DFT results

Crystal, Symmetry, Case, Theory, Remark, Highest thermodynamically stable charge state [e], Lowest stable charge state [e]
ordered In0.25Al0.75P, "P-43m, no. 215", "interstitial Ag atom, chemically ordered alloy", DD-RSH-CAM, a lower state may be missing; a charge may not be stable; a further charge may be stable; this method missed its lab check, 1, -1